First-principles data

When SrCo3C4O12 (space group R3) is calculated with r2SCAN+U, the rms displacement at 298 K (Sr, c) is 0.100 Å, the rms displacement at 298 K (Sr, perpendicular to c) is 0.102 Å, the rms displacement at 298 K (Co, c) is 0.091 Å, the rms displacement at 298 K (Co, perpendicular to c) is 0.081 Å, the rms displacement at 298 K (C, c) is 0.095 Å and the rms displacement at 298 K (C, perpendicular to c) is 0.081 Å.